With transition-state theory on r2SCAN+rVV10, we obtain for an isolated Co adatom on strained Ir(111) (in-plane ε<sub>xx</sub> = ε<sub>yy</sub> = −1.5%) (remark: not checked against measurements) a jump rate per path along the easiest diffusion direction at 25 °C of 1.6e+09 s⁻¹, a jump rate per path along the easiest diffusion direction at 100 °C of 7e+09 s⁻¹, a jump rate per path along the easiest diffusion direction at 250 °C of 3.7e+10 s⁻¹ and a jump rate per path along the easiest diffusion direction at 400 °C of 9.2e+10 s⁻¹.
With transition-state theory on r2SCAN+rVV10, we obtain for a single Mn adatom on TiN(111), with a full layer of O in the places of the next N (remark: this method missed its lab check on barriers; an idealized termination) a jump rate per path along the easiest diffusion direction at 25 °C of 1.6e+06 s⁻¹, a jump rate per path along the easiest diffusion direction at 100 °C of 3.6e+07 s⁻¹, a jump rate per path along the easiest diffusion direction at 250 °C of 1.2e+09 s⁻¹ and a jump rate per path along the easiest diffusion direction at 400 °C of 8.9e+09 s⁻¹.
Calculations on a single germanium atom on the (211) face of tungsten with transition-state theory on r2SCAN+rVV10 with PBEsol's prefactor (remark: this method missed its lab check on barriers; the program warned about an electronic state; the slab's magnetism may be an artefact) yield a jump rate per path along the easiest diffusion direction at 25 °C of 5700 s⁻¹, a jump rate per path along the easiest diffusion direction at 100 °C of 310000 s⁻¹, a jump rate per path along the easiest diffusion direction at 250 °C of 3.1e+07 s⁻¹ and a jump rate per path along the easiest diffusion direction at 400 °C of 3.9e+08 s⁻¹.
Calculations on a single Si adatom on Pd(111) with transition-state theory on RPBE with PBEsol's prefactor (remark: the same calculation in r2SCAN+rVV10 missed its lab check on barriers; the slab's magnetism may be an artefact) yield a jump rate per path along the easiest diffusion direction at 25 °C of 1.1e+09 s⁻¹, a jump rate per path along the easiest diffusion direction at 100 °C of 6e+09 s⁻¹, a jump rate per path along the easiest diffusion direction at 250 °C of 4.2e+10 s⁻¹ and a jump rate per path along the easiest diffusion direction at 400 °C of 1.2e+11 s⁻¹.